Q: What does r2SCAN+rVV10 give for polar orthorhombic (Pca21) ZrO2 with Ga on 12.5% of the cation sites and Ta on 12.5% of the cation sites (stress-free, one quasi-random Zr24Ga4Ta4O64 cell) (remark: not checked against measurements)?
A: The average high-frequency dielectric constant ε∞ is 5.02.

Task: estimate the r2SCAN+rVV10//rev-vdW-DF2 result for the reaction cod* → cyclo[CH2CH2CHCHCH2CHCHCH]* + H* on Rh(111) (cod: 1,5-cyclooctadiene) (remark: not checked against measurements; the slab's lower magnetic state isn't used).
Answer: reaction energy at infinite separation of the adsorbed species -0.70 eV

Task: estimate the r2SCAN+rVV10 result for the etch step (*Si)GeH3 → *SiH + GeH2(g) (GeH2 leaving) on Si(111) with one H on each top Si atom (1.15 nm² surface cell) (remark: this method missed its lab check on desorption).
Answer: overall reaction energy to the desorbed products 2.29 eV

Task: estimate the DFT-LDA result for titanium-doped ZrO2, monoclinic P21/c polymorph, 12.5% cation-site doping (+2% biaxial strain relative to the polar phase's (001) plane, lowest-energy orientation for this phase, one Zr28Ti4O64 SQS cell) (remark: not checked against measurements).
Answer: one third of the trace of the static dielectric tensor at fixed strain 21.2, out-of-plane static dielectric constant at constant strain, long and twofold axes lying in the film plane 24.7, average high-frequency dielectric constant ε∞ 5.52, lowest principal clamped static permittivity ε^S 17.2, intermediate principal value of the clamped static dielectric tensor 21.7 and largest principal static relative permittivity ε^S 24.7

Task: estimate the ωB97M-V//ωB97X-D3(BJ) result for the gas-phase dissociative ionization e⁻ + SiCl2(thf) → SiCl2 + THF⁺ + 2 e⁻ (thf: tetrahydrofuran) (remark: not checked against measurements).
Answer: 0 K thermochemical threshold energy 10.03 eV

Q: What does HSE06//r2SCAN+rVV10 give for the removal of one surface atom as ZrF4(g) on fluorinated m-ZrO2(001), 7.5 bridging F nm⁻², after an uptake of 3.7 HF nm⁻² (1.07 nm² surface cell) (remark: not checked against measurements; an upper bound)?
A: The removal energy at the easiest site found, with any ligands taken from the surface is 3.97 eV.

Task: estimate the HSE06 on r2SCAN geometries result for an O atom (of a hydroxyl; neighbours Ga at 2.09 Å (which has 5 O), In at 2.32 Å (5 O), In at 2.49 Å (6 O); H at 0.982 Å; 0.98 Å from the defect) at interstitial H (charge -1; as a hydroxyl; nearest metals Ga at 2.6 Å, Ga at 2.7 Å, Zn at 2.8 Å, In at 2.9 Å and In at 3.0 Å) in low-density amorphous structure of InGaZnO4 at 5.53 grams per cubic centimetre (remark: such values missed their lab check; a learned potential made the glass; metals trap two of the electrons, and in HSE06 such forms are almost never as stable as charge +1; includes a lasting rearrangement of the glass).
Answer: nuclear quadrupole coupling constant C_Q of ¹⁷O -5.34 MHz and asymmetry parameter η of the electric field gradient tensor 0.12

Task: estimate the r2SCAN-D4/SMD//B3LYP-D4 result for the aqueous reaction CH3C(O)OOH + SiH(GeH3)2(SiH3) → CH3COOH + Si(OH)(GeH3)2(SiH3) (undissociated molecules at 1 mol/L in pure water, no explicit solvent) (remark: checked against only a few measurements).
Answer: Gibbs free energy of reaction at 25 °C -385.1 kJ/mol

Q: What does r2SCAN with HSE06 band edges give for a Ru dopant on a Nb site in B-niobium pentoxide?
A: The ZPL position for electron capture by a center of charge +1 is 2.54 eV, the E_rel (e⁻ capture at q = +1) is 0.63 eV, the average phonon energy for electron capture in charge state +1 is 83 meV, the S (Huang–Rhys, lower bound) for e⁻ capture at q = +1 is 7.7, the classical CC-diagram barrier to nonradiative electron trapping by a defect of charge +1 is 1.44 eV and the free-to-bound emission linewidth at 300 K (electron capture in charge state +1) is 0.56 eV.

Task: estimate the r2SCAN+rVV10 result for a coherently strained Ir film on bare TaC(100).
Answer: film strain from lattice mismatch, own FCC (100) reference (+ = tensile, − = compressive) 16.2 % and epitaxial strain relative to bcc (100) at the same volume per atom (positive = tensile) 3.5 %

Task: estimate the r2SCAN ΔSCF on r2SCAN+rVV10 geometries result for a surface F atom (bonded to Al, and to Zr of the adsorbate; 0.3 Å above the adsorbate-free surface's top heavy atom) beside intact adsorbed ZrCl4 on F/a-Al2O3 at 7.2 F atoms nm⁻² (adsorption density 0.90 nm⁻²) (remark: its lab check passed, but had no case like this; one small patch, and a learned potential made the glass; the surface is metastable, as it has a lower form; a bond of the surface opens).
Answer: F 1s core ionization energy (relative to the vacuum level of the surface with no adsorbate, calibrated using one experimental peak) 691.79 eV

Q: What does transition-state theory on rev-vdW-DF2//r2SCAN+rVV10 give for the reaction AlMe2(OiPr) → AlMe(OiPr)* + Me* (AlMe2(OiPr) = isopropoxodimethylaluminium) at a full inhibitor layer of (dimethylamino)trimethylsilane (bound by SiMe3(NMe2) → SiC5H14N* + ½ H2; 1.9 per nm²), less one molecule per cell, on bare Ru(0001) (1.57 nm² cell, gas at 10 Pa) (remark: not checked against measurements; an unconfirmed saddle; with estimated vibrations)?
A: The log10 of the back-reaction rate constant in s⁻¹ at 250 °C is 9.2 and the log10 of the probability of reaction per gas-surface collision at 250 °C is 0.0.

Task: estimate the r2SCAN+rVV10 result for the coincidence interface of Mo(110) with Ru(0001) (surface cell ratio 15:16, misorientation 24.7°, Ru strain ε1 = 3%, ε2 = 0.9%) (remark: the same calculation in r2SCAN missed its lab check; an idealized interface).
Answer: work of adhesion (W_adh) 5.67 J m⁻²

Q: What does RPBE give for Ir divacancy in iridium (Ir) (Fm-3m) (remark: the same calculation in r2SCAN missed its lab check on diffusion in compounds, but not in pure metals)?
A: The migration energy barrier is 1.51 eV, the activation energy of diffusion, formation plus migration is 4.58 eV and the diffusion barrier with the lowest metastable state along the pathway as the energy zero is 1.25 eV.

Task: estimate the HSE06 (partly with r2SCAN force constants) + T-matrix and Boltzmann transport result for a N substitutional in cubic diamond (carbon) (charge state q = 0, spin S = 1/2, defect density 1×10²⁰ cm⁻³) (remark: the same calculation in r2SCAN missed its lab check; leaves out scattering by the defect's spin or reorientation; from a small supercell, whose images affect the defect strongly).
Answer: phonon thermal conductivity at 200 K 2610 W/m·K, phonon thermal conductivity at 400 K 908 W/m·K and phonon thermal conductivity at 600 K 672 W/m·K

Q: What does DFT (PBEsol) give for La/F co-substituted polar orthorhombic HfO2, La at 3.12% of the cation sublattice and F at 1.56% of the anion sublattice (zero pressure, one Hf31LaO63F SQS) (remark: not checked against measurements)?
A: The average high-frequency dielectric constant ε∞ is 5.10.

Task: estimate the B2GP-PLYP-D3(BJ)//ωB97X-D3(BJ) result for the gas-phase dissociative electron attachment e⁻ + C5F10O → CF3CFC(O)CF3⁻ + CF3 (parent molecule: perfluoro(3-methyl-2-butanone)) (remark: not checked against measurements).
Answer: 0 K thermochemical threshold energy 0.02 eV

Q: What does ωB97M-V/SMD//B3LYP-D4 give for Ge-Si bond breaking by HF2⁻(aq) in SiGe modeled as a Ge(OH)2F-SiH3 cluster (associative pathway, 3 additional explicit waters, etchant concentration 1 mol/L) (remark: this method missed its lab check; B3LYP-D4 and ωB97M-V disagree, so the saddle may be misplaced; ωB97M-V's barriers for Ge and SiGe are far above those from measured etch rates)?
A: The ΔG‡(25 °C, largest rise from reactants or any earlier minimum) is 152.3 kJ/mol, the log10 of the pseudo-first-order Eyring rate constant per bond in s⁻¹ at 25 °C and 1 mol/L etchant is -13.9 and the per-bond log_10(k_TST/L mol⁻¹ s⁻¹) at 25 °C in the dilute limit is -13.9.

Task: estimate the RPBE on rescaled r2SCAN geometries result for a freestanding (110) thin film (t = 1.82 nm) of nickel monoaluminide (NiAl) (Pm-3m) (9-atomic-layer slab, ordered H adsorption on the top side at a coverage of 8.6 × 10¹⁴ atoms/cm², conduction along [001] at 300 K) (remark: not checked against measurements).
Answer: width-normalized ballistic conductance 18.9 G₀/nm, Sharvin conductance per unit area 0.789 ×10¹⁵ S/m², area-normalized ballistic conductance relative to bulk 0.817, conductivity ratio σ/σ_bulk assuming equal, constant relaxation times 0.636 and ballistic conductance relative to the clean film along the same crystal direction 0.813

Task: estimate the PBE0-D3(BJ) result for the gas-phase reaction IrCl3 + NH3 → IrCl2(NH2) + HCl.
Answer: transition-state imaginary wavenumber (magnitude) 348 cm^-1, internuclear distance of the partially broken N-H bond in the activated complex 1.933 Å, internuclear distance of the partially broken Ir-Cl bond in the activated complex 2.467 Å, r‡(Cl···H), forming 1.324 Å and r‡(Ir···N), forming 1.942 Å

Q: What does HISS give for a Si vacancy in zircon-type hafnium silicate (net spin moment: 1 μB for charge -1, 2 μB for charge -2, metastable defect configuration for charge -2) (remark: one charge is never the lowest (negative U))?
A: The mass-weighted displacement ΔQ between charge states -1 and -2 is 3.75 amu^½ Å and the maximum displacement of any atom between the q = -1 and q = -2 geometries is 0.18 Å.

Task: estimate the ωB97M-V//ωB97X-D3(BJ) result for LaBr3⁻(g) → LaBr2(g) + Br⁻(g) (remark: not checked against measurements).
Answer: 0 K dissociation energy 3.04 eV

Q: What does r2SCAN meta-GGA give for a Ga atom (bonded to 5 O; 3.85 Å from the defect) at an O vacancy holding one H (charge +1; as H on metal; the missing O was bonded to 3 Ga; nearest metals Ga at 1.7 Å, Ga at 1.9 Å, Ga at 2.1 Å, Ga at 3.3 Å and Ga at 3.4 Å) in amorphous Ga2O3 (remark: such values missed their lab check; a learned potential made the glass)?
A: The ⁷¹Ga quadrupole coupling C_Q (eQV_zz/h) is -25.8 MHz and the asymmetry parameter η of the electric field gradient tensor is 0.64.

Task: estimate the HSE06 on r2SCAN geometries result for an In atom (bonded to 6 O at 2.05 to 2.55 Å) in amorphous In-Ga-Zn oxide (In:Ga:Zn = 2:2:1) (defect-free, quenched sample 3) (remark: such values missed their lab check, which had only other elements; a learned potential made the glass).
Answer: ¹¹⁵In nuclear quadrupole coupling constant (C_Q) -265 MHz

Q: What does ωB97M-V without VV10//ωB97X-D3(BJ) give for gaseous LaI2 (name: lanthanum diiodide)?
A: The total dipole moment is 5.25 D.

Task: estimate the rev-vdW-DF2 result for the acac-release step BHOC(CH3)(CHC(CH3)(O))* ⟶ acac* + BH* at the Ni(111) surface (acac: acetylacetonate) (remark: this method missed its lab check).
Answer: activation energy from the adsorbed reactant 1.23 eV

Q: What does r2SCAN on r2SCAN+rVV10 geometries give for a surface O atom (bonded to 2 H and Hf; donating an H bond to O; 0.4 Å above the adsorbate-free surface's top heavy atom) beside reacted BuPO3H2 (split into C4H10O3P (on Hf) and H (on O)) on hydroxylated monoclinic HfO2(-111), with 2.3 terminal OH and 2.3 bridging OH per nm² (coverage 0.76 per nm²) (remark: other products may be lower)?
A: The ground-state q_Bader(O) is -1.32 e and the final-state Bader charge of O, including the core-hole charge is -0.85 e.

Task: estimate the PBEsol + Boltzmann transport with a constant mean free path result for La3GaBr3 (Pm-3m) (r2SCAN-relaxed structure) (remark: the same calculation in r2SCAN missed its lab check; without dispersion, so weakly bound layers or chains may lie too far apart).
Answer: Hall carrier concentration nH at 295 K (from the magnitude of the mean RH) 0.897 ×10²² cm⁻³ and ratio of Hall mobility to mean free path (in nm) at 295 K 1.45 cm² V⁻¹ s⁻¹

Task: estimate the r2SCAN meta-GGA result for Ca-W co-doped m-Hf0.5Zr0.5O2 (P21/c), 6.25 cat% Ca and 6.25 cat% W (zero pressure, one Hf14Zr14Ca2W2O64 SQS) (remark: not checked against measurements).
Answer: shortest cell edge in the pseudocubic setting 5.142 Å, middle pseudocubic lattice parameter 5.206 Å and largest of the three pseudocubic cell lengths 5.315 Å

Task: estimate the PBE0-D3(BJ)//ωB97X-D3(BJ) result for the gas-phase dissociation In(CH2SiMe3)Cl2 → In(CH2SiMe3)Cl + Cl (remark: not checked against measurements).
Answer: bond strength (BDE, 0 K) 3.85 eV

Q: What does r2SCAN-D4//ωB97X-D3(BJ) give for the gas-phase dissociative ionization e⁻ + MoO2Cl(NEt2) → MoO2Cl⁺ + NEt2 + 2 e⁻ (remark: not checked against measurements)?
A: The 0 K thermochemical threshold energy is 12.85 eV.

Task: estimate the dielectric-dependent range-separated hybrid r2SCAN result for the Se vacancy in free-standing puckered monolayer SnSe (remark: such values missed their lab check).
Answer: donor level (+/0) above Ev 0.74 eV, donor level (+/0) below Ec 1.45 eV and vacuum-aligned ε(+1/0) -4.34 eV